DFT results

γ-Sr₂GeSe₄ by r2SCAN+rVV10 => shear modulus 18 GPa, Young's modulus 45 GPa
TaGa₂ (Cmcm) by r2SCAN => shear modulus 98 GPa, Young's modulus 241 GPa
Co₂Ga₂Ge (P-3m1) by r2SCAN => shear modulus 82 GPa, Young's modulus 210 GPa
Bi₂Ru₂O₇ (Fd-3m) by PBEsol => shear modulus 99 GPa, Young's modulus 255 GPa
Hf₃Os₃GeAs₂ (P-62m) by r2SCAN => shear modulus 103 GPa, Young's modulus 268 GPa
ScMoGe (Pnma) by r2SCAN => shear modulus 85 GPa, Young's modulus 213 GPa
Ta₃Fe₈Ga (P3m1) by r2SCAN => shear modulus 92 GPa, Young's modulus 236 GPa
Sc3AsTe2 (C2/m) by PBEsol => shear modulus 44 GPa, Young's modulus 111 GPa
Pt2HfSi (Pnma) by r2SCAN => shear modulus 72 GPa, Young's modulus 195 GPa
SmAg₄Cd (F-43m) by r2SCAN => shear modulus 35 GPa, Young's modulus 93 GPa
Nb₈Rh₂₃Zn (P4/mmm) by r2SCAN => shear modulus 146 GPa, Young's modulus 371 GPa
cubic perovskite SrCrO₃ by r2SCAN => shear modulus 114 GPa, Young's modulus 286 GPa
LaPtSn (P-62m) by r2SCAN+rVV10 => shear modulus 50 GPa, Young's modulus 129 GPa
Hf2NbC3 (P-3m1) by r2SCAN => shear modulus 208 GPa, Young's modulus 496 GPa
K2MoF5 (Pnma) by r2SCAN+U => shear modulus 16 GPa, Young's modulus 41 GPa
LaMg₄Ir (Pmma) by r2SCAN => shear modulus 26 GPa, Young's modulus 66 GPa
YIn₃N₄ (Cm) by r2SCAN+rVV10 => shear modulus 43 GPa, Young's modulus 118 GPa
Ag32Sn7RuSe32 (Cm) by r2SCAN+rVV10 => shear modulus 10 GPa, Young's modulus 28 GPa
spinel Y₂ZnSe₄ by r2SCAN => shear modulus 26 GPa, Young's modulus 68 GPa
NiGe₆₄ (R-3m) by r2SCAN => shear modulus 53 GPa, Young's modulus 128 GPa
AgZnAl (P3m1) by r2SCAN => shear modulus 25 GPa, Young's modulus 68 GPa
ZnSiO3 (Pbca) by r2SCAN => shear modulus 52 GPa, Young's modulus 123 GPa
Sr8Y3Cu8CrNb4O32 (P1) by r2SCAN+U => shear modulus 64 GPa, Young's modulus 166 GPa
Sc₄Mg (I4/mmm) by r2SCAN+rVV10 => shear modulus 32 GPa, Young's modulus 81 GPa
MgAuGa (P-62m) by r2SCAN => shear modulus 36 GPa, Young's modulus 94 GPa
Pa3Mn2Al3 (C2/m) by r2SCAN => shear modulus 59 GPa, Young's modulus 148 GPa
Sc₃InN₂ (P6₃/mmc) by r2SCAN+rVV10 => shear modulus 96 GPa, Young's modulus 231 GPa
CuAu-ordered InGaP₂ by r2SCAN+rVV10 => shear modulus 43 GPa, Young's modulus 110 GPa
K₂Pt₃SnSe₆ (R-3m) by r2SCAN+rVV10 => shear modulus 17 GPa, Young's modulus 42 GPa
Zr2SeS2 (C2/m) by r2SCAN+rVV10 => shear modulus 48 GPa, Young's modulus 121 GPa
Ho₃CO₂ (C2/c) by r2SCAN => shear modulus 113 GPa, Young's modulus 275 GPa
Ba₂TaO₅ (Pnma) by r2SCAN => shear modulus 42 GPa, Young's modulus 108 GPa